DFT results

Compound & System & Theory & Remark & Result \\
\hline
unsupported 6-cation-layer ZrO2 (010) slab cleaved from the monoclinic P21/c phase & with 2 H2O taken up on each face per 27 Å² cell & r²SCAN+rVV10 & not checked against measurements; sensitive to the arrangement of H & layer-averaged cation Bader charge (cation layer 1, numbered from the side with the higher vacuum level) 2.70 e; layer-averaged cation Bader charge (cation layer 2, numbered from the side with the higher vacuum level) 2.67 e; layer-averaged cation Bader charge (cation layer 3, numbered from the side with the higher vacuum level) 2.67 e; layer-averaged cation Bader charge (cation layer 4, numbered from the side with the higher vacuum level) 2.67 e; layer-averaged cation Bader charge (cation layer 5, numbered from the side with the higher vacuum level) 2.67 e; layer-averaged cation Bader charge (cation layer 6, numbered from the side with the higher vacuum level) 2.70 e \\
freestanding (010)-oriented antipolar Pbca Hf0.5Zr0.5O2 thin film with a thickness of 8 cation layers & indexed on a 10.0 × 5.2 × 5.1 Å cell, Hf and Zr in alternate planes, bare & r²SCAN+rVV10 & not checked against measurements & layer-averaged cation Bader charge (cation layer 1, numbered from the side with the higher vacuum level) 2.58 e; layer-averaged cation Bader charge (cation layer 2, numbered from the side with the higher vacuum level) 2.66 e; layer-averaged cation Bader charge (cation layer 3, numbered from the side with the higher vacuum level) 2.67 e; layer-averaged cation Bader charge (cation layer 4, numbered from the side with the higher vacuum level) 2.67 e; layer-averaged cation Bader charge (cation layer 5, numbered from the side with the higher vacuum level) 2.67 e; layer-averaged cation Bader charge (cation layer 6, numbered from the side with the higher vacuum level) 2.67 e \\
unsupported 5-cation-layer HfO2 (-111) slab cleaved from the monoclinic P21/c phase & at -1.5% biaxial strain, bare & r²SCAN+rVV10 & not checked against measurements & mean cation q_Bader (cation layer 1 from the surface, two-face average) 2.62 e; mean cation q_Bader (cation layer 2 from the surface, two-face average) 2.65 e; mean cation q_Bader (cation layer 3 from the surface, two-face average) 2.65 e \\
freestanding anatase (I41/amd) TiO2 (112) slab with 3 cation layers & bare & r²SCAN+rVV10 & not checked against measurements & mean cation q_Bader (cation layer 1 from the surface, two-face average) 2.24 e; mean cation q_Bader (cation layer 2 from the surface, two-face average) 2.35 e \\